Simulation summary

Task: estimate the r²SCAN result for a ThNi₂Sn₂(104) slab (P4/nmm) (non-spin-polarized).
Answer: specific surface energy 1.32 J/m²

Task: estimate the r²SCAN result for a Ge₂ON₂(100) slab (Cmc2₁).
Answer: specific surface energy 1.99 J/m²

Q: What does r²SCAN give for a BaCa₇Mg₄O₁₂(022̄1) slab (P3m1)?
A: The specific surface energy is 0.96 J/m².

Task: estimate the r²SCAN result for a CsK(ClO₄)₂(001) slab (P2₁/m).
Answer: specific surface energy 0.10 J/m²

Q: What does r2SCAN+rVV10 give for a LiCdInSe₃(112) slab (Cm)?
A: The specific surface energy is 0.55 J/m².

Task: estimate the r2SCAN+rVV10 result for a chalcopyrite CuBSe₂(102) slab (I4̄2d).
Answer: specific surface energy 0.57 J/m²

Task: estimate the r²SCAN result for a Ta₂WRe(111) slab (Fm3̄m).
Answer: specific surface energy 3.74 J/m²

Q: What does r²SCAN give for a MnCo₅Al₆(100) slab (Cmmm)?
A: The specific surface energy is 2.08 J/m².